When Ag migration by the interstitial mechanism in SiGe (ordered zinc-blende, charge +1) is calculated with RPA+ on HSE06's orbitals, the migration barrier (in all three dimensions) is 0.41 eV. We ran r2SCAN meta-GGA on Sn migration by the vacancy mechanism in Si (space group Fd-3m) (diamond-cubic, on Si's site, paired with a vacancy of Si, charge -1, unpaired electrons: 1) and found that its migration barrier (in all three dimensions) is 1.46 eV. We ran r2SCAN on a learned potential's paths on vacancy-mediated Zn self-diffusion in ordered chalcopyrite zinc tin phosphide (ion charge: 2, path: the easiest) and found that its migration barrier is 1.82 eV. We ran CCSD(T) embedded in RPA+ on interstitial Au diffusion in β-silicon nitride (singly positive) (remark: this method missed its lab check) and found that its migration barrier (along [0 0 1]) is 0.23 eV. We ran r2SCAN meta-GGA on Sc migration by the vacancy mechanism in Al2O3 (θ-phase, on Al's site, paired with a vacancy of Al, charge -3) (remark: this method missed its lab check) and found that its migration barrier (along [0 1 0]) is 2.57 eV. When vacancy-mediated Zn self-diffusion in Ba2Zn3 (space group Immm, orthorhombic) (path: the easiest) is calculated with r2SCAN on a learned potential's paths, the migration barrier is 0.69 eV. When interstitial Zn diffusion in zinc-blende gallium antimonide (net charge 0) is calculated with r2SCAN meta-GGA (remark: At the lowest form or the saddle a carrier is only weakly bound, and spreads over much of the supercell), the migration barrier (in all three dimensions) is 1.33 eV. We ran HSE06 on a learned potential's paths on vacancy-mediated Li self-diffusion in Li2SnSe3 (space group Cc, monoclinic) (ion charge: 1, path: the easiest) and found that its migration barrier is 0.44 eV. We ran r2SCAN on a learned potential's paths on vacancy-mediated Li self-diffusion in M-LiTa3O8 (ion charge: 1, path: the easiest) and found that its migration barrier is 1.14 eV. We ran RPA+ on HSE06's orbitals on interstitial Ti diffusion in monoclinic hafnium oxide (net charge +4) (remark: this method missed its lab check) and found that its migration barrier (along [1 0 1]) is 2.44 eV. When interstitial O diffusion in Zr3O (space group R-3c, rhombohedral) (path: the easiest) is calculated with r2SCAN on a learned potential's paths, the migration barrier is 1.75 eV. We ran HSE06 on a learned potential's paths on vacancy-mediated Li self-diffusion in LiVSi2O6 clinopyroxene (space group C2/c, monoclinic) (ion charge: 1, path: the easiest) and found that its migration barrier is 1.65 eV.